Calculated properties

We ran DFT (PBEsol) on copper (Cu) and found that its bulk modulus B is 168 GPa. As measured, it has a bulk modulus of 138 GPa (293 K).
When LiInPI (R3m) (external pressure of 1 GPa) is calculated with PET-OMat-S (machine-learned potential), the average volume per atom is 25 Å³/atom.
We ran DFT (PBEsol) on YSc4N5 (R-3m) (-0.5% uniaxial strain along [0001]) and found that its E_strain is 0.381 meV atom⁻¹ and its uniaxial stress (+ tensile, − compressive) is -1.889 GPa.
When TaWSi4 (Cmmm) is calculated with DFT (r2SCAN), the calculated band gap is 0.0 eV.
When InAlS3 (P63/mmc) is calculated with DFT (PBEsol), the bulk modulus B is 85 GPa.
When CoAg3Cu2 (P4mm) (external pressure of 1.5 GPa) is calculated with DFT (PBE), the change in cell volume is -1.277 %.
When Na8SeS3 (Pm-3m) is calculated with PET-OMat-S (machine-learned potential) (remark: without LO-TO splitting), the highest-frequency Γ mode without LO–TO splitting is 228 1/cm.
We ran PET-OMat-S (machine-learned potential) on CrMoN2 (Pmm2) ((001) in-plane biaxial strain of -1%) and found that its average volume per atom is 9 Å³/atom.
When KBe2BO3F2 (R32) (external pressure of 15 GPa) is calculated with DFT (r2SCAN), the me* is 3.43 m₀.
When WMoO6 (Pmma) ((100) in-plane biaxial strain of +1%) is calculated with PET-OMat-S (machine-learned potential), the E_strain is 3.476 meV atom⁻¹ and the direction-averaged in-plane stress σip (positive for tension) is 3.740 GPa.
We ran DFT (PBEsol) on Sr2HfZrO6 (C2/m) and found that its average volume per atom is 14 Å³/atom.
We ran DFT (LDA) on CrGe2S3 (Immm) (+2.4% uniaxial strain along [001]) and found that its magnetization M is 0.7 μ_B/atom.